Crystal; Symmetry; System; Method; Remark; Result
vacancy on an O site with Cl incorporated, near the interface of SiO₂ on Si₃N₄; -; z = 0.2 Å into amorphous Si₃N₄, with z = 0 at interface 1; HSE; "one site in one model; this method missed its lab check"; isotropic Si-29 hyperfine coupling of the atom with the most spin (charge state 0) -784.3 MHz
Ge(100)-(2×1) with OH- and H-capped dimer ends, the OH ends all on one side of the row; -; recoil ejection of H from the surface, H knocked outward at 0° to the surface normal, no atom higher, 1 H-O bond to the substrate, 1.28 nm² supercell at 0 K; HSE06 on r²SCAN geometries; the same calculation in r2SCAN missed its lab check on differences between elements' cohesive energies; frozen-atom removal energy (to take neutral H far away with every atom frozen) 4.91 eV
single W adatom on W(110) with a 3:1 W:Au mixed surface layer; -; -; transition-state theory on r²SCAN+rVV10; "not checked against measurements; the added element's arrangement is assumed"; "rate per path of hopping in the easiest direction (25 °C) 8.7e-18 s⁻¹; rate per path of hopping in the easiest direction (100 °C) 7.3e-12 s⁻¹; rate per path of hopping in the easiest direction (250 °C) 4.1e-05 s⁻¹; rate per path of hopping in the easiest direction (400 °C) 0.22 s⁻¹"
exchange reaction Ti(CH₃)Cl₃(g) + SiH₂Cl₂(g) → TiH(CH₃)Cl₂(g) + SiHCl₃(g); -; -; ωB97M-V//ωB97X-D3(BJ); -; "Eckart tunneling factor at the highest transition state (100 °C) 1; Eckart tunneling factor at the highest transition state (200 °C) 1; Eckart tunneling factor at the highest transition state (300 °C) 1; Eckart tunneling factor at the highest transition state (400 °C) 1"
amorphous InGaZnO4 of low density (5.53 g/cm³); -; "Zn atom (with a share of the trapped electrons; neighbours O at 1.98 and 1.98 Å; H at 1.94 Å; nearest metal Ga at 2.49 Å; 1.23 Å from the defect) at an O vacancy holding one H (charge -1; as H on metal; the missing O was bonded to 1 Ga and 2 Zn; nearest metals Zn at 1.2 Å, Zn at 1.8 Å, Ga at 1.9 Å, Zn at 3.3 Å and Ga at 3.8 Å)"; HSE06 on r²SCAN geometries; "such values missed their lab check; a learned potential made the glass; it may ionize in a larger cell; metals trap two of the electrons, and in HSE06 such forms are almost never as stable as charge +1"; "quadrupole coupling C_Q of ⁶⁷Zn 19.4 MHz; field-gradient asymmetry η 0.03"
amorphous Ga-Zn oxide (Ga:Zn = 1:5); -; "O atom (bonded to 2 Ga and 1 Zn; 3.07 Å from the defect) at an O vacancy with one H 2.3 Å away (charge -1; as H on metal; the missing O was bonded to 2 Ga and 1 Zn; the metals nearest to the vacant site are Ga at 1.6 Å, Ga at 1.8 Å, Zn at 2.5 Å, Zn at 2.9 Å and Zn at 3.3 Å)"; HSE06 on r²SCAN geometries; "such values missed their lab check; a learned potential made the glass; metals trap two of the electrons, and in HSE06 such forms are almost never as stable as charge +1"; quadrupole coupling C_Q of ¹⁷O 4.75 MHz
individual Sb atom on the (111) surface of Pd; -; -; transition-state theory on RPBE with PBEsol's prefactor; "the same calculation in r2SCAN+rVV10 missed its lab check on barriers; the slab's magnetism may be an artefact"; "rate per path of hopping in the easiest direction (25 °C) 2.1e+10 s⁻¹; rate per path of hopping in the easiest direction (100 °C) 5.3e+10 s⁻¹"
amorphous InZnO_x (In/Zn = 5/1); -; "In atom (bonded to 5 O; 3.83 Å from the defect) at an O vacancy (charge 0; the missing O was bonded to 1 In and 2 Zn; nearest metals Zn at 1.6 Å, Zn at 1.6 Å, In at 1.8 Å, In at 3.1 Å and In at 3.6 Å)"; HSE06 on r²SCAN geometries; "such values missed their lab check, which had only other elements; a learned potential made the glass; the sign means little, as η is near 1"; quadrupole coupling C_Q of ¹¹⁵In 159 MHz
h-BN; -; H in an interstitial position (Hᵢ), M_tot = 0 μ_B at q = +1, M_tot = 1 μ_B at q = 0; HISS + one-dimensional multiphonon theory with HSE06 coupling; "one charge is never the lowest (negative U); the carrier changes its orbital on the way; such values missed their lab check badly, and real capture can be far faster"; direct multiphonon capture cross-section at 300 K (hole capture at charge 0) 3.5e-18 cm²
wurtzite ZnO; P6₃mc; O-site C (CO), M_tot = 3 μ_B at q = +1, M_tot = 2 μ_B at q = 0; DD-r²SCAN; one charge is never the lowest (negative U); "transition level above valence band (+1/0) 1.82 eV; transition level below conduction band (+1/0) 1.53 eV"
reaction MoCpN(CO)* → MoCpN* + CO* on Mo(110) precovered with 10.7 O per nm²; -; 1.12 nm² surface supercell; RPBE//rev-vdW-DF2; "the layer has a lower arrangement that the search missed; the barrier may be far too high, as the path may not begin at the reactant's lowest pose; the layer rearranges into a higher form than its reference, and a lower one may exist; the clean surface was searched harder than the layer; it binds differently on the clean surface"; energy of the transition state less that on the clean surface, both relative to the gas 2.35 eV
adsorbate-free rutile-type GeO₂(110); -; ordered monolayer of the thiol C6H6S (R-SH → RS* + H*, R = phenyl, H* on a surface anion), coverage 2.8 molecules nm⁻², 1 per surface cell; rev-vdW-DF2; "not checked against measurements; sensitive to the slab's thickness"; "reaction energy per molecule (from the uncoated surface and the gas, negative if favourable) -1.73 eV; reaction energy per area (from the uncoated surface and the gas, negative if favourable) -4.9 eV/nm²"